DFT results

At the rev-vdW-DF2 level, a Pb substitutional on Li in ferroelectric lithium tantalate (1 in every 8 substituted) (remark: doubtful: it includes the strain energy of another functional's geometry) shows a substitutional energy of 4.56 eV.